LiMg4Cu4Ge4 [P-42m] was studied in r2SCAN+rVV10, for the best-conducting or the mean polarisation, where its energy of the lowest-lying plasmon mode for the most conducting or the mean polarization equals 1.90 eV.
Within r²SCAN, Sr6ScAl(BO3)6 [R-3] is found to have a largest principal value of the r2SCAN BTE lattice thermal conductivity tensor at 300 K of 3.47 W/m-K.
In the lab, CuO (monoclinic, C2/c) shows a formation enthalpy of -157.3 kJ/mol, or -0.8152 eV/atom. the copper oxide CuO [P4_2/m] was studied in r2SCAN+U, where its ΔE_f equals -0.77 eV per atom.
The (010) surface of LiAlSiTe4 [Pm] was studied in r2SCAN+rVV10 (remark: perhaps lowered by a distortion), where its surface energy equals 0.43 J/m2.